Computed values

Formula & System & Functional & Remark & Result \\
\hline
C$_{2}$H$_{5}$ overlayer on CoAl(110) with both Al and Co exposed & supercell area of 0.91 nm² & rev-vdW-DF2 & - & electron work function at a surface coverage of 4.4 nm⁻² 3.67 eV; mean Bader charge per adsorbate at 4.4 per nm² -0.57 e; electron work function at a surface coverage of 5.5 nm⁻² 3.80 eV; mean Bader charge per adsorbate at 5.5 per nm² -0.47 e; electron work function at a surface coverage of 6.6 nm⁻² 3.94 eV; mean Bader charge per adsorbate at 6.6 per nm² -0.48 e \\
SiH adsorbate layer on Si-terminated IrSi(011), indexed with b < a < c & supercell area of 1.57 nm² & rev-vdW-DF2 & at best metastable in rev-vdW-DF2 & electron work function at a surface coverage of 5.1 nm⁻² 4.28 eV; mean Bader charge per adsorbate at 5.1 per nm² 0.55 e; electron work function at a surface coverage of 10.2 nm⁻² 4.55 eV; mean Bader charge per adsorbate at 10.2 per nm² 0.30 e \\
coherently strained Rh on Pt(111) & 2 atomic layers thick & r²SCAN+rVV10 & the slab's magnetism may be an artefact & WF 5.02 eV; d$_{min}$(first layer–Pt_sub) 2.73 angstrom; first-layer Bader charge per atom 0.15 e; absolute value of the Hirshfeld-projected spin moment per atom, top layer 0.90 μB; d-band center (ε$_{d}$) of the topmost layer relative to E$_{F}$ -1.77 eV \\
adsorbate layer of NH$_{2}$ on Si-terminated RhSi(011) with the MnP structure (axes c > a > b) & supercell area of 1.58 nm² & rev-vdW-DF2 & - & electron work function at a surface coverage of 0.6 nm⁻² 4.63 eV; mean Bader charge per adsorbate at 0.6 per nm² -0.72 e; electron work function at a surface coverage of 2.5 nm⁻² 4.11 eV; mean Bader charge per adsorbate at 2.5 per nm² -0.70 e; electron work function at a surface coverage of 5.1 nm⁻² 3.89 eV; mean Bader charge per adsorbate at 5.1 per nm² -0.73 e \\